DFT results

* monoclinic BaLaSb2Te6 (space group P21/c): r²SCAN+rVV10 barycentre of the filled part of the Sb 5s band referenced to the valence band edge E_v -9.16 eV, n(Sb 5p) per atom summed over filled states 2.7, n(Te 5s) per atom summed over filled states 1.8, barycentre of the filled part of the Te 5s band referenced to the valence band edge E_v -11.16 eV, n(Te 5p) per atom summed over filled states 4.5, barycentre of the filled part of the Te 5p band referenced to the valence band edge E_v -2.67 eV
* orthorhombic CsAgThS3 (space group Cmcm): r²SCAN+rVV10 average QTAIM atomic volume of Cs 36.7 Å3, average QTAIM atomic volume of Ag 19.9 Å3, average QTAIM atomic volume of Th 20.7 Å3, average QTAIM atomic volume of S 30.9 Å3
* monoclinic Sr2CuRh3O8 (space group Cm): r2SCAN E_hull 82 meV/atom, cohesive energy 4.82 eV/atom, mass density 5.89 g/cm³
* orthorhombic PuFe2GeC (space group Cmcm): r2SCAN PDOS(E_F) of plutonium 6d orbitals per eV per atom of Pu 0.35, PDOS(E_F) of plutonium 5f orbitals per eV per atom of Pu 2.41, PDOS(E_F) of iron 3d orbitals per eV per atom of Fe 0.75, PDOS(E_F) of germanium 4s orbitals per eV per atom of Ge 0.013, PDOS(E_F) of germanium 4p orbitals per eV per atom of Ge 0.19, PDOS(E_F) of carbon 2p orbitals per eV per atom of C 0.13
* Cs2KGaF6 (space group Fm-3m): r2SCAN electron density-of-states effective mass 0.48 m0, effective density of states in the conduction band at 300 K 8.4e+18 cm^-3, ΔE to next CB 1.53 eV, hole effective mass 23 m0, hole density-of-states effective mass 41 m0, 300 K effective density of valence-band states N_V 6.7e+21 cm^-3
* cubic Y2CoIr (space group Fm-3m): r2SCAN abs. cross section per particle volume (small sphere in water, 400–700 nm) 16 μm²/μm³, abs. cross section per particle volume (small sphere in water, 700–1350 nm) 5.5 μm²/μm³
* NbSe2IBr (space group P-1): r²SCAN+rVV10 shifted to the HSE06 gap static refractive index n(0) 2.66, electronic part of the relative permittivity (ε_el) 7.06, real part of the complex refractive index at 589 nm 2.94, long-wavelength birefringence 0.266, birefringence Δn at 589 nm 0.389, photon energy at which the direct absorption coefficient reaches 1 μm⁻¹ 2.03 eV
* Cr2Mn4Ga3N3 (space group C2/c): HSE06 calculated band gap E_g 0.00 eV
* Ca3Al2Sb4 (space group C2/c): r²SCAN+rVV10 VB1–VB2 splitting 0.59 eV
* tetragonal HfAuGa2 (space group P4/mmm): r2SCAN perceptual lightness L* 79, CIE 1976 a* coordinate -1, yellowness (b*) 0.00, chroma in the CIE L*a*b* colour space 1
* monoclinic Na3La2NpSe6 (space group C2/m): r²SCAN+rVV10 m_e* 0.59 m0
* monoclinic SrBiAuSe3 (space group P21/m): r²SCAN+rVV10 n(Bi 6s) per atom summed over filled states 1.9, band center ε_6s − E_F of occupied Bi states -10.92 eV, n(Bi 6p) per atom summed over filled states 2.4, n(Au 5d) per atom summed over filled states 9.6, band center ε_5d − E_F of occupied Au states -4.50 eV, n(Se 4p) per atom summed over filled states 4.8
* BaEuAl4O8 (space group P-31m): r2SCAN in-plane (ab) electron effective mass 0.42 m0, electron effective mass along c 0.41 m0
* MoFeGe (space group F-43m): r2SCAN Fe–Ge nearest-neighbor distance 2.42 Å, Mo–Fe nearest-neighbor distance 2.42 Å
* rhombohedral BaSr2Np3N8 (space group R3m): r²SCAN shifted to the HSE06 gap static refractive index n(0) 2.72, electronic part of the relative permittivity (ε_el) 7.39, real part of the complex refractive index at 589 nm 3.13, long-wavelength birefringence 0.518, birefringence Δn at 589 nm 0.861, photon energy at which the direct absorption coefficient reaches 1 μm⁻¹ 2.14 eV
* monoclinic Sr2GdWO6 (space group C2/m): r²SCAN+U average QTAIM atomic volume of Sr 16.9 Å3, average QTAIM atomic volume of Gd 14.1 Å3, average QTAIM atomic volume of W 9.6 Å3, average QTAIM atomic volume of O 14.2 Å3
* tetragonal Fe3Co4 (space group I4/mmm): r2SCAN shear modulus 122 GPa, E-modulus 306 GPa, Poisson ratio 0.25, mass density 8.45 g/cm³, incompressibility K 203 GPa, universal anisotropy index A^U 0.42
* FePd2Zn (space group P4/mmm): r2SCAN PDOS(E_F) of iron 3d orbitals per eV per atom of Fe 0.94, PDOS(E_F) of palladium 4d orbitals per eV per atom of Pd 0.18, PDOS(E_F) of zinc 3d orbitals per eV per atom of Zn 0.007
* orthorhombic Ta6Fe5Rh (space group Immm): r2SCAN volume per atom 14.7 A^3/atom
* tetragonal SmPt2Si2 (space group P4/nmm): r2SCAN (remark: metallic, and in good metals electrons carry most of the heat) B/G 3.21, compressional wave velocity 4.54 km s⁻¹, shear sound velocity 2.13 km s⁻¹, v_m 2.40 km s⁻¹, Debye temperature 275 K, κ_L,min 0.73 W/m·K
* tetragonal YPt2Ge2 (space group P4/nmm): r2SCAN bare Drude plasma energy 4.87 eV, lowest principal unscreened plasma frequency 3.53 eV, negative of the ratio of the real to the imaginary part of the permittivity at 633 nm 0.32, opaque-surface solar absorptance α_sol 42 %, daylight transmittance of a 10 nm film 40 %, absorptive part ε_2 of the interband dielectric function averaged from 800 to 2500 nm 28
* rhombohedral TlBr3 (space group R-3): r²SCAN+rVV10 E_hull 0.0 meV/atom, cohesive energy 2.28 eV/atom, mass density 5.76 g/cm³, formation energy per atom including spin-orbit coupling -0.561 eV/atom; vs measured: TlBr3 (phase not stated): formation enthalpy = -59 kcal/mol, or -0.64 eV/atom (298 K)
* Pd5Bi (space group C2/m): r2SCAN EFG V_zz (Bi) 3.30 ×10²¹ V/m², asymmetry parameter η of the Bi EFG tensor 0.63, unsigned quadrupole coupling constant (QCC) of Bi 33.7 MHz, highest ν_NQR(Bi) 5.43 MHz
* orthorhombic BaLuCuTe2Se (space group Cmcm): r²SCAN+rVV10 m_e*[100] 0.26 m0, electron effective mass along b 0.61 m0, electron effective mass along c 0.74 m0